Calculated properties

Calculations on Zr0.53Hf0.32Si0.15O1.042N0.639 glass with r²SCAN with HSE06's shift (remark: a learned potential made the glass) yield a calculated Tauc optical gap of 3.52 eV and a n(633 nm) of 2.372.
With r²SCAN with HSE06's shift, we obtain for Ge19Te10S71 glass (at.%) (remark: a learned potential made the glass; this method failed a lab check: Tauc gap, between like materials) a calculated Tauc optical gap of 1.98 eV.
With r²SCAN with HSE06's shift, we obtain for Hf0.85Al0.15O1.573N0.235 glass (remark: a learned potential made the glass) a calculated Tauc optical gap of 4.15 eV and a n(633 nm) of 2.143.
Calculations on Si0.48Al0.37Zr0.15O1.044N0.514 glass with r²SCAN with HSE06's shift (remark: a learned potential made the glass) yield a calculated Tauc optical gap of 4.17 eV and a n(633 nm) of 1.839.
Calculations on (Al2O3)0.754(HfO2)0.246 glass with r²SCAN with HSE06's shift (remark: a learned potential made the glass) yield a calculated Tauc optical gap of 5.93 eV and a n(633 nm) of 1.751.
Calculations on amorphous Si58Al31Zr11 oxide with r²SCAN with HSE06's shift (remark: a learned potential made the glass) yield a calculated Tauc optical gap of 5.60 eV and a n(633 nm) of 1.602.
Calculations on amorphous Ta73La27 oxide with r²SCAN with HSE06's shift (remark: a learned potential made the glass) yield a calculated Tauc optical gap of 4.77 eV and a n(633 nm) of 2.039.
Calculations on (ZrO2)0.71(Y2O3)0.29 glass with r²SCAN with HSE06's shift (remark: a learned potential made the glass) yield a calculated Tauc optical gap of 5.11 eV and a n(633 nm) of 2.097.
With r²SCAN with HSE06's shift, we obtain for (Ta2O5)0.439(ZrO2)0.317(MgO)0.245 glass (remark: a learned potential made the glass) a calculated Tauc optical gap of 4.83 eV and a n(633 nm) of 2.089.
Calculations on Ge28As21Se51 glass (at.%) with r²SCAN with HSE06's shift (remark: a learned potential made the glass; this method failed a lab check: Tauc gap, between like materials) yield a calculated Tauc optical gap of 1.35 eV.
With r²SCAN with HSE06's shift, we obtain for Si0.51Sr0.3Al0.19O1.187N0.278 glass (remark: a learned potential made the glass) a calculated Tauc optical gap of 5.06 eV and a n(633 nm) of 1.686.
With r²SCAN with HSE06's shift, we obtain for amorphous Si62K22P11Mg5 oxide (remark: a learned potential made the glass) a calculated Tauc optical gap of 6.65 eV and a n(633 nm) of 1.468.